1. an O vacancy with added 2 F near the interface of amorphous Al2O3 on amorphous SiO2, 1.2 Å into the amorphous Al2O3 from interface 1: HSE06 hybrid DFT (remark: one site in one model; a nearby site is lower; a lower state of another sort isn't counted; includes a wider rearrangement of the stack; a lower structure may be missing; not checked against measurements) energy required to remove 2 F as free atoms, with EF at the VBM of amorphous Al₂O₃ 5.80 eV, binding energy of 2 F relative to free atoms (positive = bound), with the Fermi level at midgap of amorphous Al₂O₃ 11.24 eV